Calculated properties

With r²SCAN, we obtain for a Zn atom (bonded to 4 O at 1.89 to 1.96 Å) in amorphous InGaZnO₄ with a low mass density of 4.75 g cm⁻³ (pristine structure from quench run 8) (remark: such values missed their lab check; a learned potential made the glass) a ⁶⁷Zn quadrupolar coupling constant C_Q of 14.2 MHz and a quadrupole asymmetry parameter η of 0.61.